Crystal, Symmetry, System, Functional, Remark, Result
Ni2GeO4, Fd-3m, -, LDA, -, volume 9 Å³ per atom
Sn₂WMoS₈, P3m1, -1% uniaxial strain parallel to [11̄00], HSE06+D3(BJ), -, calculated smallest direct gap 1.254 eV
Si₃C₂Sn, P3m1, -, HSE06, -, volume 15 Å³ per atom
InVO4, Cmcm, "+3% biaxial strain in the (001) plane, other dimensions held", r2SCAN+rVV10, -, calculated smallest direct gap 3.569 eV
TiIrCoPt, F4̄3m, -, LDA, -, density of states within about 0.2 eV of the Fermi level 1.495 states/eV per atom; mean Fermi velocity 2.000 10⁵ m/s; spin polarisation near the Fermi level -30.09 %; largest spin moment on one atom 0.927 μB
CdZn7O8, P3m1, -, MACE-MPA-0 (machine-learned potential), -, volume 13 Å³ per atom
Ti₅Pd₂, I4/mmm, -, EAM (force field), doubtful: it relaxed to a cell whose proportions differ from the given one's by over 8%; without LO-TO splitting, highest zone-center phonon 266 cm⁻¹
TiMoSi₆C₈, R3m, under 15 GPa, r2SCAN, -, lattice constant a 3.045 Å; lattice constant c 61.75 Å; density 4.102 g/cm³; mean distance to the nearest neighbour 1.868 Å; shortest distance from Ti to its first shell of neighbours 1.944 Å; longest distance from Ti to its first shell of neighbours 2.055 Å
MoH3F3, R3m, at 4 GPa, r2SCAN+rVV10, -, electron effective mass 2.79 electron masses
Ta₃W₂Nb, Cmmm, -, PBEsol, -, volume 17 Å³ per atom
Ba₃LaAu₄, P4/mmm, -, HSE12s, -, calculated band gap 0.0 eV
Mg2Fe3Al, R-3m, -, LDA, -, bulk modulus 112 GPa
NbMo₃Se₂Te₆, P3m1, -, HSE06, doubtful: it includes the strain energy of another functional's geometry, formation energy -0.5 eV per atom
ZnGeO3, R32, -, SevenNet-l3i5 (machine-learned potential), -, bulk modulus 180 GPa
Ti3Co3NiPtAl2, Cm, -1.2% uniaxial strain along [010], PBEsol, -, volume 13 Å³ per atom
Nb₂MoS₂Se₄, P3m1, +2.4% uniaxial strain parallel to [112̄0], rev-vdW-DF2, -, "density of states within about 0.2 eV of the Fermi level 0.617 states/eV per atom; energy relative to the unstrained cell 4.797 meV/atom; uniaxial stress, positive in tension 3.058 GPa"